Calculations on the etch step (*Si)2(*SiH)SiH + H2O(g) + H2O(g) → (*Si)2SiH(OH) + *SiH2 + H2O(g) (H2O breaking the Si-Si dimer bond, with a second H2O as the proton's relay) on Si(100)-(2×1), with one H on each dimer atom (1.18 nm² cell) with r²SCAN+rVV10 (remark: this method missed its lab check on barriers) yield an energy barrier from the adsorbed state of 1.25 eV and an overall activation barrier including product desorption (maximum energy increase from any state to a subsequent one) of 1.25 eV.

With RPBE + harmonic transition-state theory on rescaled r²SCAN geometries and vibrations, we obtain for interstitial phosphorus diffusion in titanium trialuminide (No. 139) (via kick-out of Al by P, along the fastest direction [001], p(PH3) = p(H2) = 1 bar, assuming a dilute solution and no compound formation) (remark: not checked against measurements) a base-10 logarithm of the permeability in atoms per meter per second at 100 °C of -13.6, a base-10 logarithm of the permeability in atoms per meter per second at 400 °C of 3.0 and a base-10 logarithm of the permeability in atoms per meter per second at 800 °C of 10.9.

Calculations on Cl on O's site next to F on O's site in alpha-Al2O3 (R-3c) (charge +1, spin 1/2, about C1 symmetry, nucleus: O with 4 Al at 1.85 to 1.98 Å, 1.85 Å from the atom with the most spin) with HSE06 (remark: this charge is never the stable one) yield a principal component of A(¹⁷O) with the smallest absolute value of -51.5 MHz, a ¹⁷O principal hyperfine coupling constant (middle by magnitude) of -51.6 MHz, an oxygen-17 hyperfine interaction tensor eigenvalue farthest from zero of -62.4 MHz and a core-polarization contribution to the ¹⁷O isotropic hyperfine coupling constant of 1.71 MHz.

Calculations on a zirconium substitutional on hafnium (Zr_{Hf}) in hafnia (No. 29) with DD-RSH-CAM yield a nearest-neighbor Zr-O distance (charge state 0) of 2.03 Å, a Δr(Zr) from the lattice site, q = 0 of 0.01 Å, a nearest-neighbor Zr-O distance (charge state -4) of 2.08 Å and a Δr(Zr) from the lattice site, q = -4 of 0.47 Å.